Calculated properties

Q: What does WC give for Zr2S in P63/mmc ([0001] axis strained uniaxially by -0.75%)?
A: The mean density of states in a window of roughly ±0.2 eV centred on EF is 0.420 states/eV per atom.

Task: estimate the DFT (PBEsol) result for PtCu2Al in I-4m2 (on the lattice of PtNi2Al).
Answer: mean density of states in a window of roughly ±0.2 eV centred on EF 0.341 states/eV per atom and mean Fermi speed 7.883 10⁵ m/s

Q: What does WC give for Sr4ZnAl in P4/mmm (lattice parameters set to Ca4ZnAl values) (remark: doubtful)?
A: The mean density of states in a window of roughly ±0.2 eV centred on EF is 0.573 states/eV per atom.

Task: estimate the DFT (r2SCAN) result for InYO2 in P63/mmc (lattice parameters set to InBiO2 values).
Answer: mean density of states in a window of roughly ±0.2 eV centred on EF 0.181 states/eV per atom

Task: estimate the hybrid DFT (HSE06) result for Pd5Al3 in Cmmm.
Answer: mean density of states in a window of roughly ±0.2 eV centred on EF 0.249 states/eV per atom

Q: What does DFT (PBEsol) give for Pt2Al3 in P-3m1?
A: The mean density of states in a window of roughly ±0.2 eV centred on EF is 0.173 states/eV per atom, the G_VRH is 82.17 GPa, the Young's modulus (Voigt–Reuss–Hill average) is 211.8 GPa, the second-order elastic constant C11 is 265.6 GPa, the second-order elastic constant C12 is 116.3 GPa and the second-order elastic constant C13 is 107.0 GPa.

Q: What does DFT-LDA give for MnAu2 in I4/mmm (lattice parameters set to TiAu2 values)?
A: The mean density of states in a window of roughly ±0.2 eV centred on EF is 0.357 states/eV per atom, the mean Fermi speed is 6.990 10⁵ m/s, the spin polarization P close to the Fermi level is -10.61 % and the maximum site-projected spin moment is 3.629 Bohr magnetons.
Experimentally, unstrained MnAu2 (tetragonal, I4/mmm) has an ordered moment of 3.04 μB (for Mn, 290 K).

Task: estimate the hybrid DFT (HSE06) result for Ti3Ni2Ga in P4/mmm.
Answer: mean density of states in a window of roughly ±0.2 eV centred on EF 0.635 states/eV per atom, G_VRH 45.59 GPa, Young's modulus (Voigt–Reuss–Hill average) 123.9 GPa, second-order elastic constant C11 194.2 GPa, second-order elastic constant C12 139.2 GPa and second-order elastic constant C13 106.1 GPa

Q: What does DFT (PBEsol) give for Sc2NiAs in Amm2?
A: The mean density of states in a window of roughly ±0.2 eV centred on EF is 0.665 states/eV per atom, the mean Fermi speed is 2.622 10⁵ m/s, the G_VRH is 64.34 GPa, the Young's modulus (Voigt–Reuss–Hill average) is 161.9 GPa, the Hill-averaged Poisson ratio is 0.258 and the polycrystalline longitudinal sound velocity is 6.046 km/s.

Q: What does r²SCAN+SOC give for HfSnSi2CGe3 in Cm?
A: The mean density of states in a window of roughly ±0.2 eV centred on EF is 0.093 states/eV per atom.

Q: What does rVV10 give for TaAs2 in P6222 (pressurized to 10 GPa)?
A: The mean density of states in a window of roughly ±0.2 eV centred on EF is 0.547 states/eV per atom.

Task: estimate the rev-vdW-DF2 result for Cu2PbS2Se in Imm2.
Answer: mean density of states in a window of roughly ±0.2 eV centred on EF 0.654 states/eV per atom

Task: estimate the r²SCAN+SOC result for Ti2Ru3RhAl2 in I-4m2.
Answer: mean density of states in a window of roughly ±0.2 eV centred on EF 0.462 states/eV per atom

Q: What does BLYP give for rock-salt CdO?
A: The mean density of states in a window of roughly ±0.2 eV centred on EF is 0.296 states/eV per atom and the mean Fermi speed is 2.128 10⁵ m/s.

Q: What does hybrid DFT (HSE06) give for ScZn2In in P4/mmm?
A: The mean density of states in a window of roughly ±0.2 eV centred on EF is 0.514 states/eV per atom and the mean Fermi speed is 6.761 10⁵ m/s.

Task: estimate the rev-vdW-DF2 result for Ti2RuAl5 in Cmmm.
Answer: mean density of states in a window of roughly ±0.2 eV centred on EF 0.643 states/eV per atom

Task: estimate the GAM result for Hf3VC4 in Pm-3m.
Answer: mean density of states in a window of roughly ±0.2 eV centred on EF 0.347 states/eV per atom, G_VRH 170.3 GPa, Young's modulus (Voigt–Reuss–Hill average) 411.2 GPa, second-order elastic constant C11 493.2 GPa, second-order elastic constant C12 104.8 GPa and second-order elastic constant C44 156.0 GPa

Q: What does DFT (PBEsol) give for FeAu3 in I4/mmm?
A: The mean density of states in a window of roughly ±0.2 eV centred on EF is 0.806 states/eV per atom, the mean Fermi speed is 3.477 10⁵ m/s, the spin polarization P close to the Fermi level is -63.87 %, the G_VRH is 32.25 GPa, the Young's modulus (Voigt–Reuss–Hill average) is 91.06 GPa and the second-order elastic constant C11 is 194.8 GPa.

Q: What does DFT-LDA give for Zr5TiSn2 in I4/mmm (under +4.5% shear between [001] and [110])?
A: The mean density of states in a window of roughly ±0.2 eV centred on EF is 1.203 states/eV per atom, the E(ε) − E(0) is 9.254 meV per atom and the shearing stress is 3.196 GPa.

Task: estimate the hybrid DFT (HSE06) result for RhIrNi2Al4 in Pmm2.
Answer: mean density of states in a window of roughly ±0.2 eV centred on EF 0.290 states/eV per atom

Task: estimate the MS-PBEl result for PdAg7 in Fm-3m.
Answer: mean density of states in a window of roughly ±0.2 eV centred on EF 0.241 states/eV per atom

Task: estimate the optB88-vdW result for W2VSi6 in Fmmm.
Answer: mean density of states in a window of roughly ±0.2 eV centred on EF 0.318 states/eV per atom

Q: What does rev-vdW-DF2 give for BaAuSi in P-6m2?
A: The mean density of states in a window of roughly ±0.2 eV centred on EF is 0.779 states/eV per atom and the mean Fermi speed is 3.947 10⁵ m/s.

Task: estimate the HSE12s result for IrOI2 in Immm.
Answer: mean density of states in a window of roughly ±0.2 eV centred on EF 0.368 states/eV per atom and mean Fermi speed 5.265 10⁵ m/s